Computed values

GW (G0W0@PBE) gives MgHfO3 (Pm-3m) a calculated minimum direct band gap of 2.190 eV. PET-MAD-S 1.6 (machine-learned potential) predicts that a two-dimensional crystal of AsTeCl has a ΔEf of -0.31 eV/atom. WC predicts that tetragonal AuBi3 (P4/mmm, no. 123) (at 3 GPa) has a calculated Eg of 0.00 eV. SevenNet-0 (machine-learned potential) predicts that orthorhombic PbRu3O8 (Cmmm, no. 65) has a ΔEf of -0.98 eV/atom.